crystal  symmetry  system  functional  remark  quadrupole coupling eQVzz/h of ⁹¹Zr [MHz]
monoclinic ZrO2  P21/c  Ti on Zr's site next to a vacancy of O, charge 0, spin 1, on the O site with 3 Zr at a mean 2.09 Å, about C1 symmetry, nucleus: Zr with 6 O at 2.04 to 2.16 Å, 4.14 Å from the atom with the most spin  DD-PBE0 on HSE06 geometries  not checked against measurements  -65.1